Computed values

Compound; Space group; System; Theory; Remark; Result
hydroxylated α-Al2O3(0001), with 15.3 bridging OH per nm²; -; "band of the O-H stretch of hydrogen-bonded OH bonded to two Al and Mo (the higher in wavenumber of 2 such; one mode per cell) at the reacting site after the step O-H* + MoOCl4 → O-MoOCl3* + HCl, 1.4 nm² cell"; rev-vdW-DF2; "not checked against measurements; the product may have lower forms"; absolute IR intensity A per cell (E-field perpendicular to the surface) 5.5 km/mol
AcOH/Ta(110) (clean surface); -; coverage 0.81 per nm², intact; r²SCAN+rVV10; at best metastable, as a reacted form is lower in r2SCAN+rVV10; "shortest bond from adsorbate O to surface Ta 2.13 angstrom; shortest bond from adsorbate C to surface Ta 2.24 angstrom; largest change in carbon-oxygen bond length on adsorption 0.222 angstrom; largest change in carbon-hydrogen bond length on adsorption 0.008 angstrom; largest change in oxygen-hydrogen bond length on adsorption 0.003 angstrom"
hydrogen-terminated AlN(0001) surface; -; "reaction GeH4(g) + H* → GeH3* + H2(g) (exchange with a surface group; the molecule's H atom bonds to the surface group's H atom, and the rest of the molecule stays on the surface) at a surface Al atom, H on three top atoms in four, 1.00 nm² cell"; transition-state theory on HSE06-D3(BJ)//r²SCAN+rVV10; not checked against measurements; "log10 of the reaction rate per free site in s⁻¹ from the gas at 1 Torr and 1100 °C 3.5; log10 of the reaction rate per free site in s⁻¹ from the gas at 1 Torr and 1350 °C 3.5; log10 of the reaction rate per free site in s⁻¹ from the gas at 1 Torr and 1600 °C 3.6; log10(k/s⁻¹) from the adsorbed state at 1100 °C 8.7; log10(k/s⁻¹) from the adsorbed state at 1350 °C 9.2; log10(k/s⁻¹) from the adsorbed state at 1600 °C 9.6"
free-standing (110)-cut membrane of rutile-structured TiO2 (P42/mnm) comprising 4 cationic layers; -; in-plane lattice relaxed, with areas as cut, bare; r²SCAN+rVV10; "not checked against measurements; the k-mesh can miss a band edge"; "VBM depth below the mean vacuum level of the two faces 7.75 eV; electron affinity χ (two-surface average) 5.25 eV; calculated electronic band gap (counting any surface states) 2.50 eV"
ordered Hf0.5Zr0.5O2; No. 4; Si in an interstitial position, an ordered alloy; G0W0 from r²SCAN + r²SCAN relaxation energies; "a lower state may be missing; the host's gap may be too narrow; the guest may have taken a host atom's site; not converged with the cell's size; not checked against measurements"; charge-state transition level (4-/2-) referenced to the VBM 5.17 eV
pristine copper (111) substrate; -; Ge atom (bonded to 2 H, and to 3 Cu of the surface) of intact adsorbed GeH2, coverage 1.14 per nm²; r²SCAN+rVV10; at best metastable, as a reacted form is lower; "Ge–H bond length 1.73 angstrom; distance from Ge to the nearest surface Cu atom 2.41 angstrom; max. Ge-Cu bond length (adsorbate-substrate) 2.55 angstrom; vertical distance above the highest heavy atom of the adsorbate-free surface 2.0 angstrom"
Pca2_1 HfO2 (001) slab in vacuum (6 cation layers); -; polar axis c, 1×2 cell, with 2 × (OH⁻ added on the positive face and H⁺ added on the negative face), doped with 1 La for Hf and 1 interstitial H per 52 Å² cell, dopants in the outermost cation layer at the polarization's negative face; r²SCAN+rVV10; "not checked against measurements; sensitive to the arrangement of H; the k-mesh can miss a band edge"; "ionization energy (IE) of the surface toward which the polarization points 6.88 eV; ionisation energy I of the surface with negative bound charge 5.32 eV; depth of the conduction band minimum below the vacuum level of the positive polar face 2.66 eV; EA (negative polar face) 1.11 eV; calculated electronic band gap (counting any surface states) 4.22 eV"
the aqueous cleavage of the Ga-As bond of Ga(OH)2(H2O)-AsH2 (a cluster model of GaAs) by H3PO4; -; 3 further explicit waters, etchant at 1 mol/L, a path on which the metal first binds the new group; ωB97M-V/SMD//B3LYP-D4; "this method missed its lab check; the change with temperature is unreliable; the metal has fewer neighbors than in many solids, so may react far more easily than its film; the metal may hold too few waters; ωB97M-V's barriers on metals are below measured ones"; "Gibbs free energy of activation ΔG‡ at 80 °C for the greatest climb from the reactants or any previously reached minimum 73.5 kJ/mol; log10 of the reaction rate per bond in 1/s from the Eyring equation at 80 °C with 1 M etchant 2.0; Gibbs free energy of activation ΔG‡ at 160 °C for the greatest climb from the reactants or any previously reached minimum 74.3 kJ/mol; log10 of the reaction rate per bond in 1/s from the Eyring equation at 160 °C with 1 M etchant 4.0"
CaTl3; No. 221; r2SCAN structure; r2SCAN; -; "G/A (ballistic) across (001) 0.714 ×10¹⁵ S/m²; G/A (ballistic) across (110) 0.750 ×10¹⁵ S/m²; G/A (ballistic) across (111) 0.746 ×10¹⁵ S/m²"
molybdenite (MoS2); No. 194; Sn at the Mo position; HSE06; -; "highest thermodynamically stable charge state 0.00 e; minimum stable charge q_min -2 e"
bulk ZnO; P63mc; etch reaction ZnO(s) + 2 CH3COOH(g) → Zn(CH3COO)2(g) + H2O(g); ωB97M-V//r²SCAN+rVV10; only r2SCAN+rVV10 has a lab check's verdict; energy of the overall reaction per atom removed 0.83 eV
NH2O⁻ attack on a GeH2(SiH3)-SiH3 cluster representing SiGe with Ge–Si bond rupture in aqueous medium; -; 3 further explicit waters, etchant at 1 mol/L, direct path with no adduct; ωB97M-V/SMD//B3LYP-D4; this method missed its lab check; "electronic energy of the pre-reaction complex with respect to the separated reactants -24.0 kJ/mol; intermediate's electronic energy (after bond scission and attachment of a new group to the center) referenced to the reactants at infinite separation 52.9 kJ/mol; electronic energy of the second transition state relative to the separated reactants (Ge-O forms and H transfer) 84.4 kJ/mol; electronic energy change from the isolated reactants to the product complex -29.2 kJ/mol"